Task: estimate the r2SCANh result for BaThTe3 (Pnma).
Answer: net magnetization 0.00 μB per atom

Task: estimate the PBEsol, with HSE06's band energies result for SnAl<sub>2</sub>ZnAs<sub>4</sub> (I-42m) (carriers: electrons).
Answer: best-axis electron mobility from a full-matrix-element calculation 1600 cm²/(V s), in-plane (basal) mobility of electrons in a uniaxial crystal 1600 cm²/(V s), mobility of electrons along the unique axis c of a uniaxial crystal 1100 cm²/(V s), n-type weighted mobility μ<sub>n</sub>(m<sub>d</sub>*/m<sub>0</sub>)^(3/2) 240 cm²/(V s), electron momentum relaxation time 150 fs and magnitude of the Seebeck coefficient at an electron concentration of 10¹⁸ cm⁻³ in that model 310 μV/K